Calculated properties

With transition-state theory on rev-vdW-DF2//r²SCAN+rVV10, we obtain for the reaction O-H* + SiCl4 → O-SiCl3* + HCl (first ligand exchange) on Ge(100)-(2×1), OH + H on every dimer, non-alternating (all OH on the same side of the dimer row) (1.28 nm² supercell) (remark: r2SCAN+rVV10 missed its lab check on barriers) a log10[k(300 °C)/s⁻¹], starting from the adsorbed state of 9.6 and a log10[k(400 °C)/s⁻¹], starting from the adsorbed state of 10.1. Calculations on the reaction Mg(C5H5)2(g) → MgC5H5* + C5H5* (dissociative adsorption; MgC5H5 goes to the N atom and C5H5 to the Ga atom) at two top atoms that face each other across a trough (bare Ga and bare N) on unpassivated clean GaN(10-10) surface (1.32 nm² supercell) with transition-state theory on r²SCAN+rVV10 (remark: this method missed its lab check on barriers; a higher saddle may lie on the way; a lower path may exist; crowded by its periodic images; the saddle covers only a later part of the step) yield a base-10 logarithm of the rate constant (s⁻¹) at 700 °C, with the start of the path as the reference state of 10.8, a base-10 logarithm of the rate constant (s⁻¹) at 900 °C, with the start of the path as the reference state of 11.2 and a base-10 logarithm of the rate constant (s⁻¹) at 1100 °C, with the start of the path as the reference state of 11.4. Calculations on the reaction O-Zr(C5H5)(NMe2)2* + H2O → O-Zr(C5H5)(NMe2)(OH)* + HNMe2 (co-reactant's ligand exchange; following O-H* + ZrCp(NMe2)3 → O-Zr(C5H5)(NMe2)2* + HNMe2; the grafted Zr is bonded to two O and one OH of the surface) on hydroxylated monoclinic HfO2 (001) with a bridging OH density of 7.6 nm⁻² (cell area 1.06 nm²) with transition-state theory on HSE06-D3(BJ)//r²SCAN+rVV10 (remark: r2SCAN+rVV10 missed its lab check on barriers; a higher saddle may lie on the way; the barrier may be largely the molecule's release from another site) yield a base-10 log of the elementary-step rate constant, in s⁻¹, from the adsorbed initial state at 300 °C of 6.0 and a base-10 log of the elementary-step rate constant, in s⁻¹, from the adsorbed initial state at 400 °C of 7.0. Calculations on the reaction O-SiH2Me* + H2O → O-SiHMe(OH)* + H2 (co-reactant's ligand exchange; following O-H* + SiH3Me → O-SiH2Me* + H2; the grafted Si is bonded to one O of the surface) on α-cristobalite SiO2(101) slab with 4.9 single Si–OH groups per square nanometer of surface (cell area 1.63 nm²) with transition-state theory on RPBE//r²SCAN+rVV10 (remark: r2SCAN+rVV10 missed its lab check on barriers) yield a base-10 log of the elementary-step rate constant, in s⁻¹, from the adsorbed initial state at 300 °C of -1.5 and a base-10 log of the elementary-step rate constant, in s⁻¹, from the adsorbed initial state at 400 °C of 0.2.